Simulation summary

Compound & System & Method & Remark & Result \\
\hline
a Si dangling bond (backed by two N and one O) near the interface of Si4O5N2 on Si(001) & 1.9 Å into the amorphous Si4O5N2 from interface 1, total charge 0, reaction: Si-F + H2O → Si-OH + HF & r²SCAN & one path at one site in one model; not checked against measurements & energy of the reaction's starting structure, taking the isolated uncharged passivated site plus H$_2$O in vacuum as zero -0.41 eV; transition-state energy relative to the isolated neutral passivated site and gas-phase H$_2$O 1.55 eV; E$_{FS}$ relative to isolated neutral passivated site + H$_2$O(g) -0.12 eV \\
a C dangling bond (backed by three C, a C on a Si site of the top layer) near the interface of SiO2 on the polar faces of 4H-SiC (model 4) & 0.9 Å into the 4H-SiC from interface 1, the Si face, (0001), of 4H-SiC against SiO2, total charge 0, reaction: C-Cl + H2O → C-OH + HCl & RPBE & one path at one site in one model; an end point may not be fully relaxed; the path dips below its start; not checked against measurements & energy of the reaction's starting structure, taking the isolated uncharged passivated site plus H$_2$O in vacuum as zero 1.17 eV \\